Calculated properties

With G0W0@ωB97X-D3(BJ)//ωB97X-D3(BJ), we obtain for gaseous AlCl(NMe3) (name: chloro(trimethylamine)aluminium) (remark: not checked against measurements) a binding energy of the occupied level numbered 8 from the HOMO, degenerate sets counted once of 15.0 eV, a binding energy of the occupied level numbered 9 from the HOMO, degenerate sets counted once of 16.9 eV, a binding energy of the occupied level numbered 10 from the HOMO, degenerate sets counted once of 17.5 eV, a binding energy of the occupied level numbered 11 from the HOMO, degenerate sets counted once of 20.8 eV, a binding energy of the occupied level numbered 12 from the HOMO, degenerate sets counted once of 23.6 eV and a binding energy of the occupied level numbered 13 from the HOMO, degenerate sets counted once of 23.9 eV.
With G0W0@ωB97X-D3(BJ)//ωB97X-D3(BJ), we obtain for gaseous AlMe2Br (name: bromodimethylaluminium) (remark: not checked against measurements) a binding energy of the occupied level numbered 8 from the HOMO, degenerate sets counted once of 23.6 eV.
Calculations on gaseous Mg(OEt)2 (name: diethoxomagnesium) with G0W0@ωB97X-D3(BJ)//ωB97X-D3(BJ) (remark: not checked against measurements) yield a binding energy of the occupied level numbered 8 from the HOMO, degenerate sets counted once of 19.8 eV, a binding energy of the occupied level numbered 9 from the HOMO, degenerate sets counted once of 19.9 eV, a binding energy of the occupied level numbered 10 from the HOMO, degenerate sets counted once of 23.5 eV and a binding energy of the occupied level numbered 11 from the HOMO, degenerate sets counted once of 29.5 eV.
With G0W0@ωB97X-D3(BJ)//ωB97X-D3(BJ), we obtain for gaseous GaH2Et (name: ethyldihydridogallium) (remark: not checked against measurements) a binding energy of the occupied level numbered 8 from the HOMO, degenerate sets counted once of 20.2 eV, a binding energy of the occupied level numbered 9 from the HOMO, degenerate sets counted once of 24.0 eV and a binding energy of the occupied level numbered 10 from the HOMO, degenerate sets counted once of 26.0 eV.
Calculations on gaseous InCpCl2 (name: dichloro(cyclopentadienyl)indium) with G0W0@ωB97X-D3(BJ)//ωB97X-D3(BJ) (remark: not checked against measurements) yield a binding energy of the occupied level numbered 8 from the HOMO, degenerate sets counted once of 15.2 eV, a binding energy of the occupied level numbered 9 from the HOMO, degenerate sets counted once of 17.9 eV, a binding energy of the occupied level numbered 10 from the HOMO, degenerate sets counted once of 18.5 eV, a binding energy of the occupied level numbered 11 from the HOMO, degenerate sets counted once of 22.8 eV, a binding energy of the occupied level numbered 12 from the HOMO, degenerate sets counted once of 23.7 eV and a binding energy of the occupied level numbered 13 from the HOMO, degenerate sets counted once of 24.2 eV.
Calculations on gaseous ZnEt(SH) (name: ethyl(sulfanyl)zinc) with G0W0@ωB97X-D3(BJ)//ωB97X-D3(BJ) (remark: not checked against measurements) yield a binding energy of the occupied level numbered 8 from the HOMO, degenerate sets counted once of 15.2 eV, a binding energy of the occupied level numbered 9 from the HOMO, degenerate sets counted once of 17.1 eV, a binding energy of the occupied level numbered 10 from the HOMO, degenerate sets counted once of 17.3 eV, a binding energy of the occupied level numbered 11 from the HOMO, degenerate sets counted once of 20.2 eV, a binding energy of the occupied level numbered 12 from the HOMO, degenerate sets counted once of 21.9 eV and a binding energy of the occupied level numbered 13 from the HOMO, degenerate sets counted once of 24.0 eV.
With G0W0@ωB97X-D3(BJ)//ωB97X-D3(BJ), we obtain for gaseous Sb(OEt)3 (name: triethoxoantimony) (remark: not checked against measurements) a binding energy of the occupied level numbered 8 from the HOMO, degenerate sets counted once of 13.5 eV, a binding energy of the occupied level numbered 9 from the HOMO, degenerate sets counted once of 13.9 eV, a binding energy of the occupied level numbered 10 from the HOMO, degenerate sets counted once of 14.1 eV, a binding energy of the occupied level numbered 11 from the HOMO, degenerate sets counted once of 14.5 eV, a binding energy of the occupied level numbered 12 from the HOMO, degenerate sets counted once of 15.6 eV and a binding energy of the occupied level numbered 13 from the HOMO, degenerate sets counted once of 15.8 eV.
Calculations on gaseous SnCl2(OH)2 (name: dichlorodihydroxotin) with G0W0@ωB97X-D3(BJ)//ωB97X-D3(BJ) (remark: not checked against measurements) yield a binding energy of the occupied level numbered 8 from the HOMO, degenerate sets counted once of 17.0 eV, a binding energy of the occupied level numbered 9 from the HOMO, degenerate sets counted once of 18.7 eV, a binding energy of the occupied level numbered 10 from the HOMO, degenerate sets counted once of 25.5 eV and a binding energy of the occupied level numbered 11 from the HOMO, degenerate sets counted once of 31.2 eV.
With G0W0@ωB97X-D3(BJ)//ωB97X-D3(BJ), we obtain for gaseous SbH2(OiPr) (name: dihydrido(isopropoxo)antimony) (remark: not checked against measurements) a binding energy of the occupied level numbered 8 from the HOMO, degenerate sets counted once of 13.8 eV, a binding energy of the occupied level numbered 9 from the HOMO, degenerate sets counted once of 14.8 eV, a binding energy of the occupied level numbered 10 from the HOMO, degenerate sets counted once of 15.4 eV, a binding energy of the occupied level numbered 11 from the HOMO, degenerate sets counted once of 15.9 eV, a binding energy of the occupied level numbered 12 from the HOMO, degenerate sets counted once of 18.6 eV and a binding energy of the occupied level numbered 13 from the HOMO, degenerate sets counted once of 19.3 eV.
Calculations on gaseous SeBr(NH2) (name: amidobromoselenium) with G0W0@ωB97X-D3(BJ)//ωB97X-D3(BJ) (remark: not checked against measurements) yield a binding energy of the occupied level numbered 8 from the HOMO, degenerate sets counted once of 21.3 eV, a binding energy of the occupied level numbered 9 from the HOMO, degenerate sets counted once of 24.5 eV and a binding energy of the occupied level numbered 10 from the HOMO, degenerate sets counted once of 28.4 eV.
With G0W0@ωB97X-D3(BJ)//ωB97X-D3(BJ), we obtain for gaseous Mg(OH)(OEt) (name: ethoxo(hydroxo)magnesium) (remark: not checked against measurements) a binding energy of the occupied level numbered 8 from the HOMO, degenerate sets counted once of 19.9 eV, a binding energy of the occupied level numbered 9 from the HOMO, degenerate sets counted once of 23.5 eV and a binding energy of the occupied level numbered 10 from the HOMO, degenerate sets counted once of 29.4 eV.